We ran PET-OMat-S (machine-learned potential) on neutral antisite magnesium on the tin sublattice (Mg_Sn) in In2 Mg1 O6 Sn1 [R3] (40-atom cell, from the pure elements) and found that its E_form is 1.84 eV.